{"compound": "W₂GaC", "space_group": "R3m", "system": "(0001) plane strained biaxially by +2.4%", "method": "GGA-PBEsol", "calculated bandgap energy [eV]": 0.00}
{"compound": "PdFeOTe", "space_group": "P4/nmm", "system": "uniaxially strained by -1.5% along [110]", "method": "GGA-PBEsol", "volume [Å3/atom]": 15.4}